Computed values

When the (110) surface of TiCoNiAl [P4mm] (8.4 Å film) is calculated with PBEsol, the near-Fermi-level density of states (DOS, window half-width ≈ 0.2 eV) is 0.760 states/eV per atom.
When a (100) film of titanium monosilicide (about 10 Å thick, with Al for the outermost Si) is calculated with PBE, the near-Fermi-level density of states (DOS, window half-width ≈ 0.2 eV) is 0.687 states/eV per atom.
We ran PBEsol on the monoclinic NbVC(010) surface [P2_1/m, monoclinic] (7.5 Å film) and found that its near-Fermi-level density of states (DOS, window half-width ≈ 0.2 eV) is 0.800 states/eV per atom.
We ran SCAN on the rock-salt titanium monocarbide(001) surface (12.9 Å film) and found that its near-Fermi-level density of states (DOS, window half-width ≈ 0.2 eV) is 0.129 states/eV per atom.
When the B2 nickel monoaluminide(110) surface [Pm-3m, cubic] (10.1 Å film) is calculated with PBE, the near-Fermi-level density of states (DOS, window half-width ≈ 0.2 eV) is 0.525 states/eV per atom.
We ran LDA on the cubic VMn(110) surface [Pm-3m, cubic] (4.0 Å film) (remark: doubtful) and found that its near-Fermi-level density of states (DOS, window half-width ≈ 0.2 eV) is 1.305 states/eV per atom.
When the tetragonal divanadium nitride(110) surface [I4_1/amd, tetragonal] (7.0 Å film) is calculated with WC, the near-Fermi-level density of states (DOS, window half-width ≈ 0.2 eV) is 0.936 states/eV per atom.
We ran LDA on the inverse Heusler Mn2RuSi(110) surface (4.1 Å film) and found that its near-Fermi-level density of states (DOS, window half-width ≈ 0.2 eV) is 0.923 states/eV per atom, its spin polarization P close to the Fermi level is -18.09 % and its maximum site-projected spin moment is 4.036 μ_B.
We ran LDA on the (100) surface of CoNiSi4 [Pmmn] (7.5 Å film) and found that its near-Fermi-level density of states (DOS, window half-width ≈ 0.2 eV) is 0.417 states/eV per atom.
We ran PBEsol on HfCoNiSi2 [I-4m2] and found that its near-Fermi-level density of states (DOS, window half-width ≈ 0.2 eV) is 0.639 states/eV per atom, its spin polarization P close to the Fermi level is 1.85 % and its maximum site-projected spin moment is 0.462 μ_B.
We ran PBEsol on the orthorhombic NiCuZn2(110) surface [Pmmm, orthorhombic] (4.2 Å film) (remark: doubtful) and found that its near-Fermi-level density of states (DOS, window half-width ≈ 0.2 eV) is 0.565 states/eV per atom.
We ran rSCAN on the orthorhombic W2GeSi3(010) surface [Amm2, orthorhombic] (9.2 Å film) (remark: doubtful) and found that its near-Fermi-level density of states (DOS, window half-width ≈ 0.2 eV) is 0.454 states/eV per atom.
We ran r2SCAN on the orthorhombic VCoSi(010) surface [Pnma, orthorhombic] (3.5 Å film) (remark: doubtful) and found that its near-Fermi-level density of states (DOS, window half-width ≈ 0.2 eV) is 0.695 states/eV per atom.
When the orthorhombic TaW(010) surface [Cmmm, orthorhombic] (4.6 Å film) is calculated with PBEsol, the near-Fermi-level density of states (DOS, window half-width ≈ 0.2 eV) is 1.292 states/eV per atom.
We ran LDA on Zr2Au [I4/mmm] (remark: doubtful) and found that its near-Fermi-level density of states (DOS, window half-width ≈ 0.2 eV) is 0.544 states/eV per atom.
We ran PBEsol+D3 on trigonal CaAl2Si2 [P-3m1, trigonal] and found that its near-Fermi-level density of states (DOS, window half-width ≈ 0.2 eV) is 0.148 states/eV per atom.